Relaxed structures from a DFT study of the P vacancy at the P core of the perfect 60° dislocation in InP (F-43m)

They can include metastable forms and reference structures, such as a clean host or a free molecule. Learned potentials proposed many of the starting structures, and made any amorphous part.

The defect in the dipole's cell (In288P287, charge +1), relaxed in r2SCAN:
575
Lattice="19.6787 -20.5315 -0.9592 23.5939 20.5315 0.4259 0 0 16.707" pbc="T T T"
P 23.935 -3.849 -0.061
In 19.076 -2.978 -0.063
In 26.347 -2.99 -0.056
P 16.732 -3.896 0.04
P 21.716 -7.258 0.125
P 29.092 -7.193 0.137
In 24.122 -6.41 0.092
P 31.576 -3.569 0.092
P 21.513 -17.534 0.209
In 23.97 -16.659 0.197
P 24.135 -14.091 0.222
In 26.58 -13.259 0.229
P 26.642 -10.672 0.192
In 21.781 -9.821 0.2
In 29.076 -9.807 0.216
In 16.918 -6.444 0.209
In 31.518 -6.226 0.192
In 16.807 -16.683 0.27
P 16.95 -14.127 0.338
In 19.345 -13.245 0.262
P 19.381 -10.686 0.262
In 14.623 -9.857 0.396
P 14.552 -7.319 0.406
In 12.088 -3.548 0.449
In 34.206 -2.89 0.408
P 12.241 -10.706 0.537
In 9.802 -6.592 0.65
P 42.138 -0.466 0.585
In 37.475 0.437 0.615
P 35.004 -0.414 0.694
P 7.399 -7.315 0.764
P 9.715 -4.067 0.793
P 38 2.959 0.77
In 5.376 -2.92 0.905
In 33.445 4.068 0.943
In 35.855 7.306 0.891
In 8.689 0.289 0.993
P 33.438 6.575 1.003
P 6.112 -0.446 1.109
In 1.318 0.464 1.105
P 31.087 3.185 1.069
In 31.016 10.694 1.105
P 9.203 2.858 1.189
In 28.659 7.359 1.176
P 28.62 9.885 1.207
In 11.74 3.627 1.331
P 11.767 6.257 1.26
P 26.311 6.426 1.303
In 14.182 7.209 1.329
P 14.206 9.821 1.257
P 21.485 9.81 1.341
In 16.643 10.67 1.326
In 23.884 10.694 1.306
P 16.724 13.254 1.327
P 23.955 13.25 1.344
In 26.349 14.158 1.292
In 26.447 3.881 1.356
P 19.11 6.384 1.384
In 21.517 7.25 1.369
In 19.171 14.092 1.367
P 19.4 16.655 1.435
P 26.562 16.706 1.387
In 21.859 17.546 1.438
P 14.888 -0.571 1.548
P 16.848 2.947 1.454
P 24.105 2.959 1.468
In 19.265 3.823 1.474
In 17.28 0.407 1.633
P 22.158 -0.465 1.72
P 29.317 -0.421 1.712
In 24.525 0.428 1.708
P 20.288 -3.853 2.046
In 22.672 -2.99 2.003
In 31.421 0.857 2.015
P 27.68 -3.805 2.068
In 15.534 -3.054 2.108
In 30.121 -2.895 2.116
P 25.376 -7.245 2.192
In 20.496 -6.407 2.208
In 27.799 -6.383 2.208
P 17.934 -17.571 2.35
In 20.353 -16.661 2.302
P 20.522 -14.102 2.346
In 22.939 -13.234 2.311
P 22.992 -10.668 2.29
P 30.276 -10.724 2.318
In 25.414 -9.82 2.273
P 18.116 -7.281 2.301
P 32.73 -7.163 2.304
In 15.805 -13.239 2.436
In 18.193 -9.831 2.356
P 15.808 -10.697 2.474
In 13.381 -6.545 2.539
In 35.202 -6.389 2.453
P 35.39 -3.81 2.505
In 11.042 -9.904 2.639
P 13.264 -4.001 2.584
In 37.909 -2.992 2.568
P 11.008 -7.388 2.709
P 38.561 -0.484 2.7
In 41.015 0.431 2.679
In 34.045 0.682 2.821
In 6.28 -6.429 2.878
In 36.947 3.923 2.871
P 6.374 -3.893 2.991
In 8.763 -3.126 2.975
P 34.555 3.165 3.008
P 37.01 6.451 2.964
In 32.256 7.379 3.107
P 9.553 -0.695 3.246
P 2.475 -0.428 3.175
In 4.959 0.458 3.188
P 5.477 2.994 3.242
In 29.915 4.049 3.171
P 32.214 9.893 3.178
In 7.984 3.783 3.262
P 8.101 6.372 3.278
P 29.866 6.558 3.25
In 10.557 7.19 3.337
In 13.003 10.745 3.331
In 27.444 10.731 3.309
P 13.137 2.862 3.412
P 15.453 6.376 3.43
In 25.112 7.283 3.395
P 17.863 9.812 3.419
P 25.067 9.832 3.388
In 20.284 10.669 3.431
P 27.48 13.269 3.372
In 22.783 14.115 3.439
In 13.573 0.303 3.541
P 27.643 3.011 3.45
In 15.557 3.796 3.516
In 22.896 3.842 3.544
P 22.733 6.395 3.46
In 17.877 7.239 3.464
P 20.366 13.233 3.451
P 23.017 16.671 3.515
In 25.44 17.593 3.484
P 20.513 2.966 3.582
P 18.534 -0.461 3.765
P 25.758 -0.472 3.831
In 20.915 0.425 3.771
In 28.077 0.5 3.763
P 23.936 -3.848 4.117
In 19.066 -2.978 4.115
In 26.348 -2.99 4.121
P 16.722 -3.884 4.23
P 21.716 -7.257 4.303
P 29.091 -7.19 4.315
In 24.122 -6.41 4.269
P 31.574 -3.569 4.269
P 21.515 -17.534 4.383
In 16.805 -16.682 4.446
In 23.971 -16.66 4.373
P 24.136 -14.092 4.398
In 26.581 -13.261 4.402
In 19.344 -13.245 4.44
P 19.381 -10.687 4.44
P 26.643 -10.673 4.367
In 21.781 -9.819 4.377
In 29.076 -9.803 4.394
In 16.92 -6.428 4.391
In 31.518 -6.226 4.369
P 11.429 -0.651 4.417
P 16.948 -14.127 4.514
In 14.627 -9.87 4.582
P 14.57 -7.338 4.613
In 34.201 -2.892 4.585
P 12.24 -10.705 4.711
In 12.043 -3.093 4.67
In 9.818 -6.622 4.826
P 42.15 -0.466 4.754
In 37.465 0.439 4.794
P 7.405 -7.33 4.943
P 34.99 -0.413 4.873
P 37.998 2.96 4.947
P 9.791 -4.132 5
In 5.352 -2.929 5.103
In 33.448 4.069 5.118
In 35.855 7.307 5.067
P 31.09 3.187 5.247
P 33.438 6.576 5.179
P 6.051 -0.446 5.302
In 8.571 0.403 5.311
In 1.335 0.462 5.266
In 31.011 10.685 5.285
P 9.211 2.912 5.367
P 11.771 6.265 5.437
In 28.657 7.354 5.352
P 14.208 9.83 5.435
P 28.615 9.878 5.384
In 11.783 3.627 5.476
In 26.446 3.879 5.534
P 26.309 6.423 5.48
In 14.185 7.217 5.502
In 21.522 7.255 5.547
P 21.486 9.814 5.519
In 16.646 10.676 5.502
In 23.884 10.695 5.484
P 16.727 13.258 5.503
P 23.95 13.251 5.522
In 19.174 14.095 5.542
In 26.342 14.154 5.474
P 16.86 2.963 5.628
P 24.104 2.959 5.645
P 19.116 6.393 5.561
P 19.405 16.657 5.609
P 26.542 16.703 5.567
In 21.865 17.547 5.61
P 14.94 -0.548 5.674
In 19.269 3.832 5.653
In 17.279 0.42 5.82
P 22.158 -0.464 5.895
P 29.319 -0.419 5.89
In 24.525 0.427 5.884
P 20.287 -3.851 6.222
P 27.68 -3.804 6.247
In 22.67 -2.989 6.179
In 31.42 0.862 6.204
In 15.505 -3.009 6.297
In 30.121 -2.894 6.296
In 25.415 -9.821 6.45
P 25.376 -7.246 6.369
In 20.496 -6.405 6.386
In 27.799 -6.383 6.387
P 17.934 -17.57 6.525
In 20.353 -16.662 6.477
P 20.523 -14.102 6.522
In 22.939 -13.233 6.486
P 22.992 -10.667 6.467
P 30.276 -10.72 6.496
In 18.193 -9.829 6.533
P 18.117 -7.279 6.479
P 32.731 -7.161 6.482
In 15.806 -13.244 6.617
In 35.204 -6.388 6.629
P 15.812 -10.705 6.659
In 13.359 -6.489 6.7
P 13.231 -3.966 6.709
P 35.392 -3.809 6.68
In 37.911 -2.992 6.742
In 11.046 -9.91 6.82
In 41.02 0.431 6.846
P 11.012 -7.401 6.894
P 38.566 -0.485 6.87
In 34.046 0.686 7.006
In 36.947 3.923 7.049
In 6.281 -6.437 7.052
In 8.762 -3.159 7.114
P 37.009 6.451 7.141
P 6.367 -3.902 7.174
P 34.554 3.167 7.186
In 29.913 4.052 7.347
In 32.256 7.376 7.284
P 9.522 -0.717 7.442
P 2.449 -0.427 7.359
In 4.918 0.465 7.386
P 5.475 2.995 7.42
P 29.865 6.559 7.427
P 32.216 9.889 7.356
In 7.981 3.801 7.453
P 8.101 6.385 7.457
In 10.561 7.195 7.512
In 13.004 10.748 7.509
In 27.443 10.728 7.486
P 27.479 13.265 7.549
In 13.546 0.271 7.617
P 13.136 2.85 7.575
P 27.643 3.011 7.628
P 15.451 6.375 7.604
P 22.734 6.397 7.638
In 17.874 7.239 7.639
In 25.114 7.282 7.573
P 17.861 9.813 7.596
P 25.066 9.831 7.566
In 20.282 10.669 7.608
P 20.362 13.233 7.629
In 22.779 14.114 7.618
In 15.551 3.792 7.683
In 22.897 3.844 7.722
P 23.008 16.67 7.694
In 25.428 17.592 7.667
P 20.516 2.969 7.759
P 18.552 -0.456 7.941
In 28.073 0.499 7.94
P 25.754 -0.472 8.009
In 20.924 0.429 7.952
P 23.934 -3.848 8.293
In 19.061 -2.974 8.289
In 26.346 -2.989 8.298
In 24.121 -6.41 8.446
P 16.72 -3.882 8.397
P 31.577 -3.568 8.446
In 23.967 -16.655 8.549
P 26.643 -10.671 8.546
P 21.715 -7.258 8.48
P 29.092 -7.192 8.493
In 31.519 -6.225 8.547
P 21.512 -17.534 8.56
In 16.808 -16.685 8.625
P 24.135 -14.088 8.574
In 26.581 -13.258 8.583
In 19.345 -13.245 8.617
P 19.38 -10.686 8.618
In 21.78 -9.82 8.555
In 29.078 -9.807 8.575
In 16.912 -6.423 8.564
P 11.411 -0.628 8.59
P 16.95 -14.129 8.695
In 14.622 -9.856 8.754
P 14.557 -7.325 8.767
In 12.054 -3.079 8.81
In 34.207 -2.89 8.762
P 12.242 -10.71 8.892
P 42.133 -0.466 8.933
In 9.818 -6.61 8.999
P 35.006 -0.413 9.048
In 37.478 0.437 8.968
P 7.407 -7.329 9.12
P 38 2.959 9.124
P 9.798 -4.122 9.164
In 35.855 7.304 9.246
In 5.347 -2.931 9.283
In 33.445 4.067 9.297
In 1.311 0.466 9.448
P 31.087 3.183 9.422
P 33.438 6.573 9.357
P 6.034 -0.446 9.48
In 8.561 0.385 9.516
P 9.204 2.9 9.544
In 28.657 7.353 9.531
In 31.013 10.686 9.46
In 11.773 3.622 9.627
P 11.769 6.261 9.611
P 14.207 9.827 9.612
P 28.616 9.877 9.562
In 26.445 3.878 9.711
P 19.114 6.391 9.737
P 26.309 6.422 9.658
In 14.184 7.213 9.674
In 21.519 7.253 9.723
P 21.484 9.813 9.696
In 16.644 10.674 9.679
In 23.882 10.693 9.661
P 23.948 13.249 9.699
P 16.725 13.257 9.681
In 19.172 14.094 9.721
In 26.341 14.153 9.65
P 26.538 16.701 9.745
P 14.938 -0.556 9.809
P 16.855 2.961 9.801
P 24.103 2.958 9.824
In 19.264 3.829 9.827
P 19.399 16.656 9.788
In 21.858 17.546 9.79
In 17.27 0.416 9.977
P 22.158 -0.464 10.079
P 29.316 -0.421 10.066
In 24.524 0.427 10.065
P 20.286 -3.852 10.396
P 27.679 -3.805 10.423
In 22.669 -2.989 10.357
In 31.421 0.855 10.369
P 25.376 -7.246 10.546
In 15.503 -3.004 10.459
In 30.12 -2.896 10.471
P 22.992 -10.668 10.644
In 25.414 -9.821 10.627
In 20.493 -6.404 10.561
In 27.798 -6.383 10.563
P 17.935 -17.573 10.704
In 20.354 -16.663 10.656
P 20.523 -14.104 10.699
In 22.939 -13.235 10.665
P 30.277 -10.735 10.676
In 18.19 -9.826 10.71
P 18.112 -7.276 10.653
P 32.729 -7.166 10.659
In 15.804 -13.238 10.793
P 15.808 -10.697 10.832
In 35.201 -6.391 10.808
In 13.356 -6.487 10.858
P 13.23 -3.966 10.865
P 35.39 -3.811 10.86
In 37.909 -2.993 10.922
In 11.045 -9.907 10.995
In 41.017 0.429 11.033
P 11.011 -7.397 11.068
P 38.562 -0.485 11.054
In 6.279 -6.436 11.224
In 34.046 0.681 11.175
In 36.947 3.923 11.226
In 8.762 -3.161 11.276
P 37.01 6.451 11.32
P 6.364 -3.904 11.352
P 34.555 3.164 11.362
P 2.433 -0.427 11.534
In 29.914 4.047 11.525
In 32.256 7.376 11.461
P 32.216 9.889 11.532
In 4.896 0.471 11.553
P 5.467 2.996 11.595
In 7.976 3.788 11.632
P 8.099 6.375 11.635
P 29.866 6.556 11.605
P 9.481 -0.715 11.655
In 13.502 0.285 11.697
P 13.127 2.856 11.738
In 10.562 7.174 11.694
P 25.064 9.829 11.743
In 13.001 10.74 11.686
In 27.441 10.727 11.662
P 27.477 13.264 11.726
P 27.643 3.01 11.805
P 15.448 6.37 11.78
P 22.73 6.393 11.815
In 17.871 7.235 11.815
In 25.11 7.28 11.75
P 17.859 9.809 11.773
In 20.281 10.666 11.785
P 20.361 13.23 11.806
In 22.778 14.112 11.796
In 25.425 17.59 11.845
P 20.508 2.964 11.936
In 15.547 3.788 11.854
In 22.892 3.84 11.899
P 23.005 16.668 11.871
P 18.534 -0.465 12.11
In 20.912 0.425 12.132
In 28.076 0.499 12.118
P 25.757 -0.472 12.188
P 23.935 -3.849 12.469
In 19.06 -2.98 12.463
In 26.347 -2.99 12.475
In 24.121 -6.41 12.622
P 16.713 -3.88 12.569
P 31.573 -3.571 12.622
P 21.514 -17.535 12.74
In 23.971 -16.661 12.732
P 26.642 -10.674 12.723
In 21.78 -9.82 12.73
In 29.077 -9.808 12.748
P 21.715 -7.258 12.655
P 29.091 -7.194 12.669
In 16.913 -6.422 12.741
In 31.517 -6.228 12.723
P 11.409 -0.615 12.715
In 16.806 -16.684 12.801
P 24.135 -14.093 12.753
In 26.58 -13.262 12.758
In 19.345 -13.246 12.793
P 19.381 -10.687 12.791
P 16.949 -14.128 12.869
In 14.621 -9.854 12.931
P 14.554 -7.317 12.934
In 12.017 -3.064 12.925
In 34.2 -2.893 12.94
P 12.239 -10.702 13.071
P 42.141 -0.468 13.114
In 37.466 0.438 13.148
In 9.818 -6.601 13.169
P 34.991 -0.414 13.227
P 7.41 -7.328 13.292
P 9.787 -4.117 13.343
P 37.998 2.959 13.301
In 35.855 7.309 13.423
In 5.342 -2.932 13.461
In 33.449 4.07 13.472
P 33.439 6.577 13.534
P 5.994 -0.445 13.644
In 1.321 0.464 13.635
P 31.091 3.188 13.602
In 31.013 10.688 13.635
P 9.17 2.855 13.72
In 28.657 7.355 13.706
P 28.617 9.879 13.737
In 8.521 0.31 13.79
In 11.724 3.55 13.789
P 11.765 6.214 13.796
P 26.309 6.422 13.834
In 14.17 7.196 13.847
P 14.203 9.813 13.789
In 23.88 10.69 13.838
In 26.34 14.151 13.827
In 26.445 3.878 13.888
P 19.107 6.381 13.913
In 21.514 7.247 13.901
P 21.482 9.807 13.873
In 16.639 10.665 13.856
P 16.723 13.25 13.858
P 23.947 13.246 13.876
In 19.17 14.09 13.898
P 26.535 16.698 13.923
P 14.883 -0.58 13.992
P 16.839 2.942 13.98
P 24.103 2.958 13.999
In 19.255 3.818 14.006
P 19.4 16.652 13.966
In 21.859 17.544 13.969
P 29.32 -0.419 14.244
In 17.259 0.394 14.15
In 24.523 0.426 14.241
P 22.156 -0.466 14.253
In 22.67 -2.991 14.532
P 20.286 -3.853 14.571
P 27.68 -3.805 14.599
In 30.121 -2.894 14.649
In 31.42 0.863 14.557
P 25.376 -7.246 14.722
In 20.496 -6.406 14.738
In 27.799 -6.383 14.739
In 15.547 -3.004 14.654
In 20.353 -16.662 14.833
In 22.939 -13.235 14.841
P 22.992 -10.668 14.82
P 30.276 -10.732 14.849
In 25.413 -9.821 14.803
P 18.115 -7.28 14.825
P 32.729 -7.167 14.835
P 17.934 -17.571 14.88
P 20.523 -14.103 14.875
In 18.193 -9.831 14.884
In 15.805 -13.239 14.967
P 15.809 -10.698 15.005
In 13.358 -6.507 15.03
In 35.201 -6.391 14.983
P 13.236 -3.945 14.984
P 35.39 -3.812 15.034
In 37.909 -2.993 15.098
In 11.044 -9.898 15.176
P 38.564 -0.486 15.226
In 41.018 0.43 15.207
P 11.002 -7.382 15.251
In 6.296 -6.406 15.39
In 8.794 -2.988 15.409
In 34.047 0.686 15.359
In 36.948 3.923 15.403
P 6.423 -3.874 15.514
P 34.555 3.168 15.54
P 37.01 6.451 15.495
In 32.257 7.38 15.638
P 9.841 -0.703 15.71
P 2.447 -0.428 15.723
In 29.914 4.055 15.7
P 32.217 9.895 15.709
In 4.92 0.46 15.752
P 5.478 2.992 15.778
In 7.991 3.792 15.807
P 8.098 6.377 15.813
P 29.866 6.563 15.781
In 27.448 10.738 15.837
In 10.558 7.178 15.857
In 25.113 7.284 15.926
P 17.853 9.797 15.95
P 25.071 9.834 15.919
In 13.001 10.74 15.86
P 27.495 13.277 15.9
P 13.076 2.803 15.964
P 27.645 3.012 15.981
In 15.547 3.776 16.043
P 15.432 6.352 15.958
P 22.733 6.394 15.991
In 17.866 7.221 15.992
In 20.276 10.66 15.962
P 20.36 13.226 15.983
In 22.777 14.11 15.973
In 25.429 17.59 16.026
In 13.895 0.39 16.069
P 20.511 2.963 16.111
In 22.895 3.841 16.075
P 23.008 16.667 16.05
P 18.53 -0.466 16.288
In 20.913 0.424 16.306
In 28.075 0.5 16.293
P 25.757 -0.472 16.362
